Crystal & Space group & Functional & Remark & Ratio of bulk modulus to shear modulus & Longitudinal sound velocity vL [km/s] & Transverse wave speed cT [km/s] & Mean sound velocity vm [km/s] & ΘD [K] & Minimum phonon thermal conductivity [W/m-K] \\
\hline
Mg4TiNb3N8 & R-3m & DFT-r2SCAN & metallic, and in good metals electrons carry most of the heat & 1.40 & 8.98 & 5.43 & 6.00 & 822 & 2.3 \\